ωB97M-V//r2SCAN+rVV10 gives the reaction O-H* + Ru(tmm)(CO)3 → O-Ru(CO)3(tmm·H)* (Ru(tmm)(CO)3 = tricarbonyl(trimethylenemethane)ruthenium) at a full inhibitor layer of acetylacetone (enol) (bound by Hacac + OH* → C5H7O2* + H2O; 3.0 per nm²), less one molecule per cell, on hydroxylated m-ZrO2(-111) surface (4.5 bridging OH/nm²) (1.33 nm² cell) (remark: not checked against measurements; the reference layer relaxed to a lower form) a transition-state energy referenced to the reactants at infinite separation of 1.07 eV, an E_TS − E_IS, with the adsorbed state as initial state (IS) of 1.75 eV, a ΔE_TS, inhibited minus uninhibited surface, each at its best site of 0.63 eV and a final-state energy with products adsorbed, relative to reactants at infinite separation of 0.13 eV.
harmonic transition-state theory on rev-vdW-DF2 predicts that the reaction NbH3Cp2* + H* → NbH3(Cp)* + CpH* on Si-terminated NbSi2(10-12) (remark: this method missed its lab check on barriers; the saddle is only one stage's, and another may be higher; the barrier may be far too high, as the path may not begin at the reactant's lowest pose; DFT didn't follow the whole path) has a 200 °C forward rate constant per site at unit coverages, log10(k/s⁻¹) of -2.2, a 300 °C forward rate constant per site at unit coverages, log10(k/s⁻¹) of 0.2 and a 400 °C forward rate constant per site at unit coverages, log10(k/s⁻¹) of 2.0.
BEEF-vdW on rev-vdW-DF2 geometries predicts that an ordered monolayer of the phosphonic acid C10H6F17O3P (R-PO(OH)2 → RPO3* + H2, R = 1H,1H,2H,2H-perfluorodecyl) on clean Ru(0001) (2.65 molecules per nm², 1 per cell) (remark: not checked against measurements) has a SAM formation energy per molecule vs the unfunctionalized surface and gas-phase precursor (negative if exothermic) of -2.23 eV and a work function of the bare surface of 5.24 eV.
r2SCAN gives the 13 non-hydroxyl O atoms (those within 4 Å of the defect) at interstitial H (charge -1; as a hydroxyl; nearest metals Ga at 2.4 Å, Ga at 2.4 Å, Ga at 2.8 Å, Ga at 3.2 Å and Ga at 3.4 Å) in amorphous-phase Ga2O3 (remark: not checked against measurements; a learned potential made the glass; metals trap two of the electrons, and in HSE06 such forms are almost never as stable as charge +1; includes a lasting rearrangement of the glass; without the cell's charged background, about 0.2 eV higher per unit of positive charge) a mean O 1s ΔBE (initial state, same atoms, defective minus defect-free) of -0.32 eV.
r2SCAN predicts that an In atom (with a share of the trapped electrons; neighbours O at 2.11, 2.15 and 2.18 Å; nearest metal Zn at 2.60 Å; 2.73 Å from the defect) at interstitial H (charge -1; as a hydroxyl; nearest metals Ga at 2.5 Å, Zn at 2.5 Å, In at 2.7 Å, Zn at 3.0 Å and In at 3.1 Å) in amorphous InGaZnO4 of low density (5.24 g/cm³) (remark: such values missed their lab check, which had only other elements; a learned potential made the glass; it may ionize in a larger cell; metals trap two of the electrons, and in HSE06 such forms are almost never as stable as charge +1; includes a lasting rearrangement of the glass; the sign means little, as η is near 1) has a quadrupole coupling constant C_Q of ¹¹⁵In of 299 MHz and an EFG asymmetry parameter η of 0.91.
HSE06 (partly with r2SCAN force constants) + T-matrix and Boltzmann transport gives a C_{In} center in cubic In2O3 (C2-symmetric In site, charge +1, C relaxed off the site, like an interstitial beside a vacancy, no free-carrier scattering, 1e20 defects/cm³) (remark: the same calculation in r2SCAN missed its lab check on dopants that give free carriers; the defect's scattering is probably a little low; rough, as an atom is too loosely held to be harmonic) an average phonon-defect scattering rate at 0.5 THz due to force-constant changes only of 0.24 ns⁻¹, an average phonon-defect scattering rate at 1 THz due to force-constant changes only of 4.6 ns⁻¹, an average phonon-defect scattering rate at 1.5 THz due to force-constant changes only of 80 ns⁻¹, an average phonon-defect scattering rate at 2 THz due to force-constant changes only of 70 ns⁻¹, an average phonon-defect scattering rate at 3 THz due to force-constant changes only of 160 ns⁻¹ and an average phonon-defect scattering rate at 4 THz due to force-constant changes only of 140 ns⁻¹.
detailed balance with unit sticking on optB88-vdW//rev-vdW-DF2 gives Al(CH2CHCH2)(CH3)2 adsorbed on the Al/Ir termination of IrAl(110) (remark: the same calculation in rev-vdW-DF2 missed its lab check on binding energies; some starts fell apart, so it may be short-lived) a log10(k_des/s⁻¹) at 200 °C of -7.5, a log10(k_des/s⁻¹) at 300 °C of -2.7 and a log10(k_des/s⁻¹) at 400 °C of 0.6.
RPBE predicts that an isolated aluminum adatom at an A step on Al(111) has an adsorption energy difference between the foot of the step and the terrace (step minus terrace, negative if the step is favored) of -0.645 eV.